According to r²SCAN, Mg₂Pd₅Zn (Pbam) has a nearest neighbours (Pd–Zn) of 2.57 Å and a nearest neighbours (Mg–Pd) of 2.67 Å.
At the r²SCAN level, Ta₇Mo (R3̄m) shows a plasma frequency of 5.86 eV, a rms Fermi velocity of 4.67 ×10⁵ m/s, a resistivity times mean free path of 7.30 ×10⁻¹⁶ Ω m², a lowest plasma frequency of 5.68 eV, a highest plasma frequency of 6.19 eV and a resistivity times mean free path along best axis of 6.95 ×10⁻¹⁶ Ω m².
At the r²SCAN level, YAu₃Si₂ (C2/m) shows a mean Bader charge (Y) of 1.83 e, a mean Bader charge (Au) of -0.89 e and a mean Bader charge (Si) of 0.42 e.
At the r²SCAN level, La₃ZnIn₂ (P4/mmm) shows a colour CIELAB (L*) of 83, a colour CIELAB (a*) of -6, a colour CIELAB (b*) of 4 and a colour CIELAB (C*) of 7.